crystal & symmetry & case & theory & remark & result \\
\hline
PBr5 & Pbcm & (001) surface, 8.4 Å film & MS0 & - & theoretical smallest direct gap 2.275 eV \\
CuHf$_6$As$_2$(10-10) slab & P-62m, hexagonal & 12.7 Å thin film & HSE06 hybrid DFT & - & work function 3.80 eV \\
Zn2SiF8 & C2/m & (010) surface, 9.7 Å film & mBEEF & - & ionization potential 9.13 eV \\
RhNaK$_2$H$_6$ & P-3m1, trigonal & Ca$_{K}$, 1 out of 12 & DD-RSH-CAM & doubtful: the k-mesh, or the interpolation on it, may be too coarse & theoretical widest gap near the Fermi level 4.600 eV; theoretical gap between filled and empty levels 0.773 eV; net spin moment of the cell 1 μB; largest spin moment on one atom 0.046 μB \\
Ba3CaRh2O9 & P-3m1 & F substituting for O (next to 1 Rh), 1 in 18 & r2SCAN+rVV10 & doubtful: it includes the strain energy of another functional's geometry & substitution energy -2.14 eV \\
3C-SiC & F-43m & Au substituting for Si, 1 in 27 & r2SCAN+D3(BJ) & - & substitution energy 6.49 eV \\
Ni$_5$Mo(10-10) slab & P-62m, hexagonal & 11.3 Å thin film & DFT-LDA & doubtful: it includes the strain energy of another functional's geometry & surface energy 3.05 J/m2 \\
Sc$_3$GeS$_2$ & P-3m1, trigonal & - & r2SCAN meta-GGA & - & density of states within about 0.4 eV of the Fermi level 0.388 states/eV per atom \\